First-principles data

## cesium chloride, slab cut parallel to the (110) plane, thickness t ≈ 8 Å
LDA results
a-axis length: 3.964 Å
lattice constant b: 5.606 Å
mean distance to the closest neighbouring atom: 3.414 Å
distance between the outermost atomic planes: 5.566 Å